Within r2SCAN meta-GGA, an O atom (bonded to 4 In; 3.19 Å from the defect) at interstitial H (charge +1; as a hydroxyl; nearest metals In at 2.7 Å, Zn at 2.7 Å, In at 2.8 Å, In at 2.9 Å and In at 3.2 Å) in amorphous In-Zn oxide (In:Zn = 5:1) (remark: not checked against measurements; a learned potential made the glass; includes a lasting rearrangement of the glass; without the cell's charged background, about 0.2 eV higher per unit of positive charge; with the core hole its sign may differ) is found to have an O 1s XPS binding energy shift (initial-state approximation) referenced to the mean of all O sites in the defect-free film of 0.39 eV and an initial-state contribution to the O 1s binding energy shift, referenced to the same atom with no defect present of -0.05 eV.

Within PBEsol ΔSCF on r2SCAN+rVV10 geometries, an N atom (in C4H12NSi; bonded to 2 C and Si, and to Si of the surface) of reacted SiH2(NEt2)2 (split into C4H12NSi (on Si) and C4H10N (on Si)) on unpassivated silicon (100) in the p(2×2) tilted-dimer structure (adsorbate coverage of 0.42 per nm²) (remark: its lab check passed, but had no case like this; other products may be lower) is found to have a BE(N 1s) relative to E_vac of the surface prior to adsorption (single-line experimental calibration) of 405.15 eV.

a regular Si-O bond near the interface of SiO2 on GaN(1-100) (1.3 Å into the amorphous SiO2 from interface 1, total charge 0, reaction: Si-O + H2O → Si-OH + H-O) was studied in r2SCAN meta-GGA (remark: one path at one site in one model; the bonds that change differ from those named; may include a change elsewhere in the stack; not checked against measurements), where its E_TS − E_IS equals 2.15 eV, its reverse barrier equals 2.49 eV and its ΔE = E_final − E_initial equals -0.34 eV.

a free-standing (110) slab of tetragonal (P42/nmc) HfO2 with 6 cation layers (indices for (a, b, c) = (3.6, 3.6, 5.2) Å, substitutional NH on O sites, 1 per 26 Å² on each side) was studied in r2SCAN+rVV10 (remark: not checked against measurements; the film left that phase as it relaxed, and what it became depends on the search), where its surface excess stress per side of the slab, parallel to the 5.04 Å cell axis (negative if compressive) equals -0.30 N/m and its surface excess stress per side of the slab, at right angles to the 5.04 Å cell axis (negative if compressive) equals 2.40 N/m.